Calculated properties

We ran PBEsol+DMFT on neutral B at an interstitial site (B_i) in LaPd3S4 in No. 223 (supercell of 32 atoms) and found that its largest lasting moment of a d shell in the paramagnet is 0.091 μB and its largest instantaneous moment of a d shell is 0.893 μB.

We ran PBEsol+DMFT on AgFeRh4Ga2 in No. 123 and found that its largest lasting moment of a d shell in the paramagnet is 2.981 μB and its largest instantaneous moment of a d shell is 3.120 μB.

When neutral H at an interstitial site (H_i) in VCo8 in No. 139 (supercell of 27 atoms) is calculated with PBEsol+DMFT, the largest lasting moment of a d shell in the paramagnet is 0.576 μB and the largest instantaneous moment of a d shell is 1.887 μB.

We ran PBEsol+DMFT on ordered Hf0.75Ti0.25Br2.5I0.5 in No. 8 and found that its largest lasting moment of a d shell in the paramagnet is 1.764 μB and its largest instantaneous moment of a d shell is 2.019 μB.

When a neutral Ni-on-Bi antisite defect (NiBi) in NiPtBi2O8 in No. 10 (supercell of 24 atoms) is calculated with PBEsol+DMFT, the largest lasting moment of a d shell in the paramagnet is 1.567 μB and the largest instantaneous moment of a d shell is 1.728 μB.

When La2FeAlO6 in No. 148 is calculated with PBEsol+DMFT (remark: not the ground state), the largest lasting moment of a d shell in the paramagnet is 4.682 μB and the largest instantaneous moment of a d shell is 4.711 μB.

When a Ge-on-Al substitution (GeAl) in ordered Fe3Ga0.5Al0.5 in No. 123 (1 out of 4) is calculated with PBEsol+DMFT, the largest lasting moment of a d shell in the paramagnet is 1.760 μB and the largest instantaneous moment of a d shell is 2.312 μB.

We ran PBEsol+DMFT on a B-on-N substitution (BN) (next to 6 Ta) in Ta2NbCN2 in No. 156 (1 out of 8) and found that its largest lasting moment of a d shell in the paramagnet is 0.101 μB and its largest instantaneous moment of a d shell is 1.623 μB.

When the (100) surface of VAlO3 in No. 11 (4.9-Å-thick slab) is calculated with PBEsol+DMFT (remark: not the ground state), the largest lasting moment of a d shell in the paramagnet is 1.953 μB and the largest instantaneous moment of a d shell is 2.190 μB.

When Fe2NiPt4In in No. 69 is calculated with PBEsol+DMFT, the largest lasting moment of a d shell in the paramagnet is 2.773 μB and the largest instantaneous moment of a d shell is 2.945 μB.

When a Ga-on-Ge substitution (GaGe) in TaMn2Ge in No. 123 (with 25% gallium) is calculated with PBEsol+DMFT, the largest lasting moment of a d shell in the paramagnet is 0.634 μB and the largest instantaneous moment of a d shell is 1.951 μB.

When AgFeZr2F11 in No. 12 is calculated with PBEsol+DMFT, the largest lasting moment of a d shell in the paramagnet is 3.923 μB and the largest instantaneous moment of a d shell is 3.933 μB.